Na6MnO4 (#186) by r²SCAN+U => rms vibrational amplitude of sodium in the c direction at 298 K 0.123 Å, √⟨u_⊥c²⟩ of Na at 298 K 0.126 Å, rms vibrational amplitude of manganese in the c direction at 298 K 0.089 Å, √⟨u_⊥c²⟩ of Mn at 298 K 0.091 Å, rms vibrational amplitude of oxygen in the c direction at 298 K 0.103 Å, √⟨u_⊥c²⟩ of O at 298 K 0.114 Å